Computed values

Formula  Space group  Case  Theory  Remark  Result
niobium cobalt silicide Nb4CoSi  P4/mcc  r2SCAN structure  LAK  -  resistivity–mean free path product for transport along a, constant-λ approximation 19.1 ×10⁻¹⁶ Ω m²; ρλ along the c axis at constant λ 14.3 ×10⁻¹⁶ Ω m²; ρλ product (constant mean free path, from the direction-averaged conductivity) 17.2 ×10⁻¹⁶ Ω m²
rutile TiO2 with 1 Al_Ti and 1 H_i per 16-f.u. cell  -  lowest arrangement found, stress-free, space group P1, the ideal rutile cell's axes a ≤ b, single domain at 0 K and fixed strain  r²SCAN+rVV10 with PBEsol's Born charges and ε∞  this method missed its lab check; the rutile cell can't hold a distortion that may lower it; functionals disagree over twofold along one direction; the cell is polar, so this may be a frozen ferroelectric's response; undoped rutile TiO2 comes out much too soft  Tr(ε_static)/3 165; static dielectric constant along a 118; static κ along the b axis 141; total (ionic + electronic) dielectric constant in the c direction 236
wurtzite Al0.67Sc0.33N with Ca on 2.08% of the cation sites and Si on 2.08% of the cation sites  -  stress-free, one quasi-random Al30Sc16SiCaN48 cell  r²SCAN  the same calculation in HSE06 missed its lab check  calculated band gap (counting any defect levels) 3.80 eV
In-Ga-Zn oxide (amorphous, 2:1:1 metal atomic ratio)  -  Zn atom (bonded to 4 O; 3.19 Å from the defect) at an O vacancy holding one H (charge -1; as H on metal; the missing O was bonded to 2 In and 1 Ga; nearest metals In at 1.9 Å, Ga at 2.1 Å, In at 2.3 Å, Zn at 2.7 Å and Zn at 3.2 Å)  r²SCAN  not checked against measurements; a learned potential made the glass; it may ionize in a larger cell; metals trap two of the electrons, and in HSE06 such forms are almost never as stable as charge +1; without the cell's charged background, about 0.2 eV higher per unit of positive charge; with the core hole its sign may differ  initial-state chemical shift of the Zn 1s binding energy from its mean in the defect-free film -0.38 eV; ΔE_B(Zn 1s, initial state) with respect to the same site in the defect-free cell -0.05 eV